Compound, Symmetry, Method, Wavelength (dip in reflectance) [nm], Reflectance (dip in reflectance) [%]
orthorhombic PtSbTe, Pmn2₁, r2SCAN+rVV10, 730, 42